Simulation summary

Formula; Symmetry; System; Functional; Remark; ¹⁷⁷Hf Fermi contact hyperfine interaction [MHz]; ¹⁷⁷Hf anisotropic hyperfine parameter b (A∥ = a + 2b) [MHz]
m-hafnium oxide; -; pair made of a tin-for-hafnium substitution and a nitrogen-for-oxygen substitution (Sn_Hf–N_O), charge 0, spin 1/2, on the O site with 3 Hf at a mean 2.08 Å, about C1 symmetry, nucleus: Hf with 6 O at 2.03 to 2.23 Å and 1 N at 2.16 Å, 2.16 Å from the atom with the most spin; PBEsol on HSE06 geometries; "this charge is never the stable one; the isotropic part lacks core polarization"; -20.9; -0.74
HfZrO₄ (HZO); #7; pair made of an yttrium-for-hafnium substitution and a nitrogen-for-oxygen substitution (Y_Hf–N_O), polar orthorhombic phase, Hf and Zr in alternate (001) planes, charge +3, spin 1/2, on the O site with 2 Hf and 1 Zr at a mean 2.11 Å, about C1 symmetry, nucleus: Hf with 7 O at 2.07 to 2.34 Å, 3.19 Å from the atom with the most spin; PBEsol on HSE06 geometries; the isotropic part lacks core polarization; 23.8; 3.19
hafnon (hafnium silicate); -; pair made of a phosphorus-for-silicon substitution and a phosphorus-for-silicon substitution (P_Si–P_Si), charge +1, spin 1/2, about C1 symmetry, nucleus: Hf with 8 O at 2.10 to 2.37 Å, 3.52 Å from the atom with the most spin; r2SCAN on HSE06 geometries; "this charge is never the stable one; the isotropic part lacks core polarization"; -8.58; 0.42